Calculated properties

Ir(100) slab with a single Br-for-Ir substitution at 3.8 Å depth
functional: BEEF-vdW on rescaled rev-vdW-DF2 geometries
remark: the same calculation in rev-vdW-DF2 missed its lab check on pure metals; the real surface reconstructs, unlike this one
substitution energy ΔE_sub (Br source: HBr gas minus 0.5 H2, Ir sink: solid Ir): 4.91 eV